DFT results

## Zr2NiP (space group Amm2)
AM05 results
calculated energy gap: 0.0 eV

## hexagonal boron nitride, shear strain of +3% between the [0001] and [1-100] directions
hybrid DFT (HSE06) results
calculated energy gap: 5.5 eV
measured: unstrained BN (hexagonal, P63/mmc): band gap 6.4 eV (approximate)

## γ-cuprous bromide, 1 GPa
hybrid DFT (HSE06) results
calculated energy gap: 2.2 eV
measured: CuBr (cubic, F-43m) at ambient pressure: band gap 2.94 eV (293 K)

## Ba1 Cu1 P1 (space group I41md)
HISS+SOC results
calculated energy gap: 1.2 eV

## ordered Al0.5In0.5VO4 (space group C2/m)
hybrid DFT (HSE06) results
calculated energy gap: 4.7 eV

## Cu2 Hg1 S4 Si1 (space group Pc), shear strain of +3% between the [001] and [010] directions
AK13 results
calculated energy gap: 1.4 eV

## Li1 Nb1 Os1 Si1 (space group F-43m)
HSE03 results
calculated energy gap: 0.6 eV

## Cs2H2S (space group C2/c)
B1WC results
calculated energy gap: 3.7 eV